Computed values

LAK run on wolframite-type ScTaO4 (P2/c) (remark: doubtful: it includes the strain energy of another functional's geometry) finished: enthalpy of formation = -3.58 eV per atom